Calculations on cesium zinc aluminum telluride (CsZn2AlTe4) [P2] with PBE yield a total magnetic moment per atom of 0.00 Bohr magnetons per atom.
With r2SCAN+rVV10, we obtain for GaTaO4 [C2/m] a formation enthalpy of -2.71 eV atom⁻¹.